First-principles data

SnLi$_2$BaSe$_4$ (I$\bar{4}$2m) by PET-OMat-S (machine-learned potential) -> lowest zone-center optical phonon frequency (negative if imaginary) 60.48 cm⁻¹
L12 Co$_3$W by EAM (force field) -> lowest zone-center optical phonon frequency (negative if imaginary) 165.1 cm⁻¹
GeSnO2 (P4mm) by rVV10 -> lowest zone-center optical phonon frequency (negative if imaginary) 39.98 cm⁻¹
NaAsF$_4$ (R$\bar{3}$m) by PET-MAD-S 1.6 (machine-learned potential) -> lowest zone-center optical phonon frequency (negative if imaginary) -250.9 cm⁻¹
ordered Si$_{0.5}$Ge$_{0.5}$ (Pmma), [010], [100] shear strain component = +1.8% by MACE-MPA-0 (machine-learned potential) -> lowest zone-center optical phonon frequency (negative if imaginary) 106.7 cm⁻¹
InAl$_2$N$_3$ (I4/mmm) by PBEsol -> lowest zone-center optical phonon frequency (negative if imaginary) 162.1 cm⁻¹
monoclinic LiBO$_2$, at 4 GPa by PBEsol -> lowest zone-center optical phonon frequency (negative if imaginary) 132.5 cm⁻¹, average ε$_∞$ 2.828, long-wavelength index of refraction (isotropic average) 1.682
ordered Ge$_{0.5}$Sn$_{0.5}$S$_{0.75}$Te$_{0.25}$ (Pmmm) by PET-OMat-S (machine-learned potential) -> lowest zone-center optical phonon frequency (negative if imaginary) -162.6 cm⁻¹